At the r2SCAN meta-GGA level, Ta on the Sc site in zircon-type scandium orthovanadate [I41/amd] (1 in 6) shows a lattice parameter along the a axis of 6.732 Å, a lattice parameter c of 6.165 Å, a mean dopant-site bond length (CN = 8) of 2.112 Å and a change in average atomic volume of -0.647 %.
According to DFT (PBEsol), a neutral N interstitial defect in Cu3Ni8 [C2/m] (33-atom cell, Ni-rich) has a defect formation enthalpy ΔHf of 0.16 eV.
At the HSEsol level, a film, in (110) orientation, of Cl6Cs2MnTl (about 8 Å thick (on the ordered crystal's own axes), with Br for the outermost Cl) shows a largest local spin magnetic moment μ_spin of 4.076 Bohr magnetons.
At the MS0 level, a neutral Ga antisite on the In site (site 2 of 5) in As2Ga3In5P6 [Pm] (32-atom cell, from the pure elements) (remark: doubtful: it includes the strain energy of another functional's geometry) shows a defect formation enthalpy ΔHf of -0.23 eV.
According to r²SCAN+D4, the (11-20) surface of SrZnBiH [P3m1] (9.0 Å film) has a calculated band-gap energy of 1.64 eV.
At the DFT (PBEsol) level, a film, in (110) orientation, of InPtZn (about 11 Å thick, with Al for the outermost In) (remark: doubtful: the k-mesh, or the interpolation on it, may be too coarse) shows an electron work function of 4.43 eV.
At the r2SCAN meta-GGA level, Au3Ga4Sr [P4/mmm] shows a calculated band-gap energy of 0.00 eV.
According to PET-MAD-S 1.6 (machine-learned potential), a (100)-oriented surface of BiCa2Pd2 [P4/mbm] (3.9 Å film) has a surface energy per unit area of 0.86 J/m².
At the WC level, a (010)-oriented surface of Al5GaMn4 [C2/m] (7.9 Å film) shows a mean density of states in a window of roughly ±0.2 eV centred on EF of 0.641 states/eV per atom, a spin polarization P close to the Fermi level of -33.07 % and a largest local spin magnetic moment μ_spin of 3.313 Bohr magnetons.
At the r2SCAN meta-GGA level, the (010) surface of Cs2AgCuO4 [Amm2] (5.2 Å film) shows a conduction band minimum below the vacuum level of 1.82 eV.
At the MS-PBEl level, a neutral He interstitial defect in F6HgKLi [P312] (27-atom cell, from the pure elements) (remark: doubtful: it includes the strain energy of another functional's geometry) shows a defect formation enthalpy ΔHf of 0.26 eV.
At the r2SCAN meta-GGA level, SmOF (samarium oxide fluoride) [Pnma] shows a largest local spin magnetic moment μ_spin of 4.896 Bohr magnetons.
According to HSE06 hybrid DFT, Se3Sn2Sr [P-3m1] (remark: doubtful: it includes the strain energy of another functional's geometry) has a heat of formation of -0.98 eV atom⁻¹.
At the HSE06 hybrid DFT level, a (100)-oriented surface of IrMo3Pt2 [P2/m] (4.9 Å film) (remark: doubtful: it includes the strain energy of another functional's geometry) shows a surface energy per unit area of 2.53 J/m².
According to EAM (force field), Ti2TaWCo8Ni4 [Fmm2] has a cell volume per atom of 12.3 Å3/atom.
At the r2SCAN meta-GGA level, a (010)-oriented surface of Ni5Ru [Pmmn] (7.5 Å film) shows a mean distance to the closest neighbouring atom of 2.425 Å, a separation of the film's two opposite outermost atomic planes of 6.064 Å and a separation of the closest pair of atoms of 2.385 Å.
According to optB88-vdW, the (11-20) surface of Pd2Te3 [R-3m] (8.1 Å film) (remark: doubtful: it includes the strain energy of another functional's geometry) has a surface energy per unit area of 0.80 J/m².
According to r2SCAN meta-GGA, Al substituting for Mg in CaMgCu [Pbcm] (1 in 8) has a mean density of states in a window of roughly ±0.4 eV centred on EF of 0.479 states/eV per atom.
In experiments on undoped YVO4 (I41/amd), the band gap is 3.7 eV (phosphor host, Eu activated). At the r²SCAN+rVV10 level, Ni on the vanadium site in scheelite-type yttrium vanadate [I41/a] (10% Ni) (remark: doubtful: the cells may be in different spin or electronic states, so their differences needn't come from the stated change) shows a calculated largest energy gap near the Fermi level of 1.346 eV and a calculated ε(lowest unoccupied) − ε(highest occupied) of 0.236 eV.
At the TASK level, a (11-20)-oriented surface of CCrMo [P3m1] (5.9 Å film) shows a net magnetization of 0.77 μB/atom.
At the r²SCAN+D3(BJ) level, a neutral Pt interstitial in 1T-PtSe2 [P-3m1] (27-atom cell) shows a largest displacement magnitude among host-lattice atoms of 0.190 Å.
According to r2SCAN meta-GGA, Cu on the Ga site in chalcopyrite AGS [I-42d] (1 in 8) has a net spin magnetisation per cell of 1.925 Bohr magnetons and a largest local spin magnetic moment μ_spin of 0.397 Bohr magnetons.
According to r²SCAN+SOC, ScSnSr [P4/nmm] has a mean density of states in a window of roughly ±0.2 eV centred on EF of 1.337 states/eV per atom.
At the GW (G0W0@r²SCAN) level, Al2Fe2Ir2TiZr [P-4m2] shows a calculated largest energy gap near the Fermi level of 0.917 eV and a calculated ε(lowest unoccupied) − ε(highest occupied) of 0.917 eV.
At the HSE06 hybrid DFT level, IrLiO6Sr3 [R-3c] (remark: doubtful: the cells may differ in a second way, such as a distortion that only some of them made, so their differences needn't come from the stated change) shows a mean density of states in a window of roughly ±0.4 eV centred on EF of 0.024 states/eV per atom and a spin polarization P close to the Fermi level of -99.40 %.
At the r2SCAN meta-GGA level, Cu3SbSe4 [Pmm2] shows a mean density of states in a window of roughly ±0.4 eV centred on EF of 0.519 states/eV per atom.
At the r2SCAN meta-GGA level, a film, in (010) orientation, of TaW3 (about 9 Å thick ({110} on the underlying cubic axes), with Mo for the outermost Ta) (remark: doubtful) shows a mean density of states in a window of roughly ±0.2 eV centred on EF of 0.662 states/eV per atom.
At the PET-MAD-S 1.6 (machine-learned potential) level, AsBe2Sb3SiSn [P1] shows a heat of formation of -0.04 eV atom⁻¹.
At the HSE06 hybrid DFT level, Cd on the Ga site (site 5 of 6) in As6Ga6InSb [Cm] (1 in 18) (remark: doubtful: it includes the strain energy of another functional's geometry) shows an energy of substitution of 1.11 eV.
According to SevenNet-l3i5 (machine-learned potential), β-bismuth orthotantalate has a heat of formation of -2.24 eV atom⁻¹.
According to r2SCAN meta-GGA, AlMo5PtRu [Pmm2] has a mean density of states in a window of roughly ±0.4 eV centred on EF of 0.581 states/eV per atom.
At the r²SCAN+D4 level, a neutral In antisite on the Ga site (site 1 of 6) in Ga6InSb7 [P1] (28-atom cell, from the pure elements) shows a defect formation enthalpy ΔHf of 0.09 eV.